DFT results

Formula; Symmetry; System; Method; ΔE vs. the undeformed cell [meV atom⁻¹]; Direction-averaged in-plane stress σip (positive for tension) [GPa]
Al2AsSb; R3m; -0.75% biaxial strain in the (0001) plane; PBE+D3; 1.222; -1.001